When Si migration along N–O–Si⁴⁺ at the Si(110)/SiO2 interface under -0.1% strain (N substituting for Si³⁺, model A, crossing 1, ∠Si–O–Si = 125°) is calculated with HSE06, the reaction energy of the hop is 4.14 eV and the activation barrier E_a for the diffusion jump is 4.14 eV.
We ran PET-MAD (a learned potential) on Si(110)/SiO2 interfacial As migration (charge +1, path Si⁰-Si³⁺-O, model C, entry no. 9, r(Si-Si) = 2.34 Å, θ(Si-O-Si) = 134°) and found that its reaction energy of the hop is 0.952 eV and its activation barrier E_a for the diffusion jump is 1.67 eV.
We ran r2SCAN (VASP, relaxed, arrangements: 3, test path: True) on N hopping along O-Si⁴⁺-O at a Si(001)/SiO2 interface, model B (around 10: Si-O-Si 137° and 121°) and found that its reaction energy of the hop is 1.57 eV and its activation barrier E_a for the diffusion jump is 2.43 eV.
We ran PET-MAD (a learned potential) on Tl migration along O–Si⁴⁺–O at the Si(001)/SiO2 interface (model A, site 28, Si–O–Si angles 148° and 148°) and found that its reaction energy of the hop is -0.0277 eV and its activation barrier E_a for the diffusion jump is 2.64 eV.
We ran PET-MAD (a learned potential) on O hopping along O-Si⁴⁺-NH(for O) in amorphous SiO2, model E (around 31: Si-O-Si 120° and 120°) and found that its reaction energy of the hop is -1.31 eV and its activation barrier E_a for the diffusion jump is 1.81 eV.
When B hopping along Si⁰-Si²⁺-O at a rough Si(001)/SiO2 interface (entry 56: Si-Si 2.47 Å, Si-O-Si 160°) is calculated with PET-MAD (a learned potential), the reaction energy of the hop is -0.107 eV and the activation barrier E_a for the diffusion jump is 0.932 eV.
When O hopping along Si²⁺-O-Si⁴⁺ at a Si(001)/SiO2 interface, model B (across 32: Si-O-Si 168°) at +7.5% strain is calculated with HSE06, the reaction energy of the hop is -0.000100 eV and the activation barrier E_a for the diffusion jump is 2.23 eV.
When the hop of one oxygen atom along Ge–Si²⁺–CH2, where Ge substitutes for Si⁰ and CH2 for a bridging O, in model C of the Si(111)/SiO2 interface (entry 45, Si–Si distance of 2.42 Å and Si–O–Si bond angle of 139°) is calculated with r2SCAN (VASP, relaxed), the reaction energy of the hop is 1.37 eV and the activation barrier E_a for the diffusion jump is 4.13 eV.